Calculated properties

* wurtzite beryllium monoxide, Li-vacancy pair (Li_Be–V_O), charge +1, atom: Be with 3 O at 1.54 to 1.55 Å, 2.1 Å from the defect: HSE06 ΔSCF on r2SCAN geometries (remark: such values missed their lab check, which had only other elements) E_B(Be 1s) − E_B(Be 1s, perfect crystal) 1.39 eV
* 4H-carborundum, As-Be pair (As_Si–Be_Si), 4H polytype, charge -1, on the Si site with 4 C at 1.89 to 1.90 Å, atom: Be with 4 C at 1.88 to 1.91 Å, part of the defect: PBEsol ΔSCF on r2SCAN geometries (remark: such values missed their lab check, which had only other elements) Be 1s core-level binding energy shift relative to substitutional Be on the Si site in charge state -2 0.39 eV
* wurtzite aluminium nitride (P6_3mc), Be-vacancy pair (Be_Al–V_N), charge +2, atom: Be with 3 N at 1.69 to 1.70 Å, part of the defect: HSE06 ΔSCF on r2SCAN geometries (remark: such values missed their lab check, which had only other elements) Be 1s core-level binding energy shift relative to substitutional Be on the Al site in charge state -1 1.50 eV